Co$_2$PdSn$_4$ (R$\bar{3}$m, #166) by r2SCAN => number of electrons in occupied 3d states per Co atom 8.1, centroid of the occupied Co 3d PDOS (E$_F$ = 0) -1.31 eV, number of electrons in occupied 4d states per Pd atom 9.3, centroid of the occupied Pd 4d PDOS (E$_F$ = 0) -3.37 eV, number of electrons in occupied 5s states per Sn atom 1.4, centroid of the occupied Sn 5s PDOS (E$_F$ = 0) -7.42 eV
Y$_5$ScAg$_6$ (Cmmm, #65) by r2SCAN => ε$_2$ at 3 eV excluding the intraband (Drude) term 5.8, ε$_2$ at 5 eV excluding the intraband (Drude) term 5.5
LaPd2Au4 (I4/mmm) by r2SCAN => formation energy per atom -0.56 eV per atom
LiCoMnO$_4$ (Imma, #74) by r²SCAN+U => electron effective mass along b 0.97 m_e, m$_e$*[100] 1.6 m_e, conduction-band effective mass along c 8.2 m_e